{"compound": "tetragonal FrNa₂AsS₄", "space_group": "I4̄2m, no. 121", "system": "(100) facet, 3.6 Å film", "method": "HSE06", "calculated band gap Eg [eV]": 3.03}
{"compound": "tetragonal Ag₂AuVS₄", "space_group": "I4̄2m, no. 121", "system": "(100) facet, 5.5 Å film", "method": "HSE06", "calculated band gap Eg [eV]": 1.73}
{"compound": "hexagonal Hf₃C", "space_group": "P6₃22, no. 182", "method": "HSE12", "calculated band gap Eg [eV]": 0.00}
{"compound": "monoclinic Hf₂V₂C₃", "space_group": "C2/m, no. 12", "system": "(001) facet, 5.0 Å film", "method": "PBEsol+DMFT", "calculated band gap Eg [eV]": 0.00}
{"compound": "orthorhombic Ga₃NP₂", "space_group": "Imm2, no. 44", "system": "(010) facet, 5.5 Å film", "method": "PBEsol", "calculated band gap Eg [eV]": 0.57}
{"compound": "tetragonal YZr₄N₄", "space_group": "I4/m, no. 87", "system": "(001) facet, 6.8 Å film", "method": "WC", "calculated band gap Eg [eV]": 0.00}
{"compound": "SrMnRhGe₂", "system": "(100) film, about 8 Å thick", "method": "HSE06", "calculated band gap Eg [eV]": 0.00}
{"compound": "tetragonal IrCo₄", "space_group": "I4/m, no. 87", "method": "SCAN+rVV10", "calculated band gap Eg [eV]": 0.00}